Simulation summary

Q: What does HSE06 hybrid DFT give for Ti₂Nb₂GeSi (space group P4mm, #99)?
A: The energy of formation is -0.64 eV/atom.

Task: estimate the DFT (PBEsol) result for LiYTe2 (space group P4/mmm).
Answer: energy of formation -1.22 eV/atom

Task: estimate the DFT (PBEsol) result for TaScO₂ (space group R3m, #160).
Answer: energy of formation -2.13 eV/atom

Q: What does r²SCAN+D3(BJ)-ATM give for GaAlInP₃ (space group Cc, #9) (remark: doubtful: it includes the strain energy of another functional's geometry)?
A: The energy of formation is -0.53 eV/atom.

Task: estimate the MACE-MPA-0 (machine-learned potential) result for CdPbSe₂ (space group R3m, #160).
Answer: energy of formation -0.51 eV/atom

Q: What does r²SCAN+rVV10 give for Cd₄SrBaN₄ (space group C2/m, #12)?
A: The energy of formation is -0.13 eV/atom.

Task: estimate the HSE06 hybrid DFT result for Ta₂WNbSi₄ (space group Pmm2, #25) (remark: doubtful: it includes the strain energy of another functional's geometry).
Answer: energy of formation -0.27 eV/atom

Q: What does DFT-LDA give for BaMgSe2 (space group Cmcm)?
A: The energy of formation is -1.76 eV/atom.

Task: estimate the DFT-LDA result for AlInO₃ (space group Pm3̄m, #221).
Answer: energy of formation -2.15 eV/atom

Q: What does r2SCAN meta-GGA give for Au₂Nb₃Ta₅ (space group Amm2, #38)?
A: The energy of formation is -0.06 eV/atom.

Q: What does DFT (PBEsol) give for PdBaAs₂ (space group Cmcm, #63)?
A: The energy of formation is -0.87 eV/atom.

Task: estimate the DFT (PBEsol) result for CrCo5 (space group P-62m) (remark: doubtful).
Answer: energy of formation 0.01 eV/atom

Task: estimate the HSE06 hybrid DFT result for EuGe₂ (space group I4/mmm, #139).
Answer: energy of formation -0.18 eV/atom

Task: estimate the MS-PBEl result for Rh₃RuMo₂Si₂ (space group I4mm, #107).
Answer: energy of formation -0.50 eV/atom

Task: estimate the HSE06 hybrid DFT result for Ga₃InPAs₃ (space group Pmm2, #25).
Answer: energy of formation -0.43 eV/atom

Q: What does PET-OMAD-S (machine-learned potential) give for WMo5 (space group Cmmm)?
A: The energy of formation is 0.00 eV/atom.